| crystal | space group | system | theory | remark | result |
|---|---|---|---|---|---|
| methylated amorphous SiO2 (a model of SiOCH), with 2.8 Si-CH3 and 1.4 OH per nm², carrying the product of O-H* + Ru(PhEt)(Et-chd) → O-Ru(PhEt)(Et-chd·H)* | - | reaction Ru(PhEt)(Et-chd·H)* + H2 → RuH(PhEt)* + Et-chd·H2, A = 1.45 nm² per cell | ωB97M-V//r2SCAN+rVV10 | not checked against measurements; one patch of a glass that a learned potential made; the slab may have a lower form | final-state energy with products adsorbed, relative to reactants at infinite separation -1.16 eV; overall reaction energy, separated reactants to separated products 0.16 eV; energy of desorption of the volatile product 1.32 eV |
| Rh | Fm3̄m, cubic | Ar diffusing interstitially, at 1 bar Ar, assuming a dilute solution and no compound formation | RPBE + harmonic transition-state theory on rescaled r2SCAN geometries and vibrations | not checked against measurements; the small cell strains the interstitial, raising its energy; the small cell strains the saddle, raising its energy | log10 permeability in atoms/(m·s) at 100 °C -158.1; log10 permeability in atoms/(m·s) at 400 °C -80.8; log10 permeability in atoms/(m·s) at 800 °C -44.9 |
| a free-standing (101) film of 6 cation layers cut from polar orthorhombic (Pmn21) HfO2 | - | indexed on a 3.4 × 5.1 × 3.8 Å cell, with 1 × (OH⁻ added on the positive face and H⁺ added on the negative face) per 26 Å² cell, faces named by its polarization as cut | r2SCAN+rVV10 | not checked against measurements; the film left that phase as it relaxed, and what it became depends on the search | mean bond length ⟨d⟩ between OH and its 2 cation neighbours on the face with negative bound charge 2.17 Å; Bader charge averaged over OH species bonded to 2 cations at the surface with negative bound charge -0.67 e |
| Ge(100)-(2×1) passivated with one Cl per dimer atom (two per dimer) | - | etch step (*Ge)2(*GeCl)GeCl + HCl(g) → (*Ge)(*GeCl)GeCl2 + *GeH (HCl breaking the Ge-Ge back bond), surface area of 1.28 nm² per cell | r2SCAN+rVV10 | this method missed its lab check on barriers | energy barrier from the adsorbed state 1.57 eV; energy of the TS referenced to the separated reactants 1.41 eV; energy barrier for the back reaction 1.08 eV; maximum energy climb along the reaction path, from any state to a later one 1.57 eV |
| the reaction Al(CH3)2* + MoCl5* → Al(CH3)2Cl* + MoCl4* on Mo(321) | - | - | r2SCAN+rVV10//rev-vdW-DF2 | this method puts whole depositions too far uphill | reaction energy for separately adsorbed reactants and products -0.58 eV |
| polar orthorhombic O₂Zr | - | P substitutional on O, occupying 4a, 3 Zr + 1 O coordination at an average 2.23 Å, most favourable growth limit (P at -0.14 eV, O at -4.1 eV relative to the elements) | r2SCAN with HSE06 band edges | not checked against measurements | defect formation energy with EF halfway between the VBM and CBM 3.59 eV |
| a shorted capacitor of wurtzite Ga0.67Sc0.33N (0001) between N-ended MoN(0001) electrodes | - | 8 cation planes thick, ordered alloy with zigzag chains of the rarer cation, NiAs-type MoN strained to fit the film, abrupt single-domain model, at the interface that the polarization points away from | r2SCAN+rVV10 | not checked against measurements; an electrode reconstructed | area density of N···N contacts spanning the film–electrode interface 7.0 per nm²; closest-contact distance d_min from film-side N to electrode-side N 1.39 Å; average nitrogen–nitrogen contact distance between the film and the electrode 1.39 Å; density of atomic contacts across the interface between film-side Sc and electrode-side N 3.5 per nm²; d_min(Sc_film–N_electrode) 2.15 Å; average Sc(film)–N(electrode) contact distance 2.15 Å |
| non-crystalline In-Zn oxide of metal composition In:Zn = 2:1 | - | In atom (with a share of the trapped electrons; neighbours O at 2.16, 2.17 and 2.20 Å; nearest metal In at 3.33 Å; 1.71 Å from the defect) at an O vacancy (charge 0; the missing O was bonded to 3 In; nearest metals In at 1.7 Å, In at 1.8 Å, In at 2.8 Å, In at 3.3 Å and In at 3.7 Å) | LAK ΔSCF on r2SCAN geometries | not checked against measurements; a learned potential made the glass | In 3d core-level shift (CLS) from the mean In binding energy in the pristine film -0.25 eV |
| gas-phase dissociative ionization e⁻ + Al(OiPr)3 → Al(OiPr)2⁺ (rearranged) + OiPr + 2 e⁻ | - | - | B2GP-PLYP-D3(BJ)//ωB97X-D3(BJ) | not checked against measurements | Eth (thermochemical, 0 K) 11.54 eV |
| silicon (110) passivated with hydrogen except at the sites involved | - | reaction BH2* + H* → BH* + H2(g) (elimination from an adsorbed fragment; the group's H leaves with the other site's H, and its B atom bonds to that site) at two bonded surface atoms (Si-BH2 and Si-H), in-plane supercell area of 1.25 nm² | rev-vdW-DF2//r2SCAN+rVV10 | not checked against measurements | ΔE_rxn (to separated products) 1.76 eV; reaction energy (to the adsorbed products, before desorption) 1.71 eV; ΔE_des (gaseous product) 0.04 eV |
| a-InGaZnO₄ obtained at a quenching rate of 3 K ps⁻¹ | - | O atom (bonded to 1 In, 1 Ga and 2 Zn; 3.11 Å from the defect) at an O vacancy holding one H (charge +1; as H on metal; the missing O was bonded to 1 In, 1 Ga and 2 Zn; nearest metals Ga at 1.9 Å, Zn at 2.1 Å, Zn at 2.5 Å, In at 2.6 Å and Ga at 3.5 Å) | r²SCAN | such values missed their lab check; a learned potential made the glass | ¹⁷O quadrupolar coupling constant C_Q 2.33 MHz; asymmetry parameter η of the electric field gradient tensor 0.65 |
| SiF₄/cubic TaN(100) adsorption system (bare surface, distorted) | - | molecularly adsorbed at 0.65 per nm² | rev-vdW-DF2 | partly dissociated, with a bond stretched by over 18%; the thin slab distorts; the surface is metastable, as it has a lower form | d_min(F_ads-Ta_surf) 2.11 Å |
| non-crystalline Ga₂O₃ | - | 13 non-hydroxyl O atoms (those within 4 Å of the defect) at interstitial H (charge +1; as a hydroxyl; nearest metals Ga at 2.4 Å, Ga at 2.6 Å, Ga at 2.6 Å, Ga at 3.1 Å and Ga at 3.4 Å) | r²SCAN | not checked against measurements; a learned potential made the glass; includes a lasting rearrangement of the glass; without the cell's charged background, about 0.2 eV higher per unit of positive charge | average O 1s XPS binding-energy shift (initial-state approximation, referenced to the same atoms without the defect) 0.09 eV |
| Cu | Fm3̄m, cubic | Mo_Cu–P_Cu defect pair, cell with 108 lattice sites, actual separation 3.58 Å, nominal site separation 3.57 Å, 4 mutual host neighbours | RPBE on rescaled r2SCAN geometries | the same calculation in r2SCAN missed its lab check on indium's pairs in Cu and Ag | E_bind (> 0 attractive, < 0 repulsive) -0.065 eV |
| a-In–Ga–Zn–O with cation ratio In:Ga:Zn = 1:1:4 | - | Zn atom (neighbours O at 1.99, 2.01, 2.11, 2.12 and 2.30 Å; nearest metal Zn at 3.00 Å; 3.66 Å from the defect) at interstitial H (charge 0; as H on metal; nearest metals Zn at 1.7 Å, Zn at 1.8 Å, Ga at 3.1 Å, Ga at 3.2 Å and Zn at 3.7 Å) | r²SCAN | a learned potential made the glass; the structure isn't a minimum in HSE06; the isotropic part lacks core polarization; this form is never the stable one in HSE06 | isotropic ⁶⁷Zn hyperfine coupling constant -6.0 MHz; smallest-magnitude ⁶⁷Zn A-tensor principal component -4.7 MHz; intermediate-magnitude principal value of the ⁶⁷Zn hyperfine tensor -6.2 MHz; largest-magnitude ⁶⁷Zn A-tensor principal component -7.1 MHz |
| a free-standing (101) film of 8 cation layers cut from polar orthorhombic (Pca21) Hf0.5Zr0.5O2 | - | polar axis c, Hf and Zr in alternate planes, with 1 × (NH2⁻ added on the positive face and H⁺ added on the negative face) per 37 Å² cell | r2SCAN+rVV10 | not checked against measurements | average net cation charge from Bader analysis in cation layer 7, counted from the face with positive bound charge 2.67 e; average net cation charge from Bader analysis in cation layer 8, counted from the face with positive bound charge 2.60 e |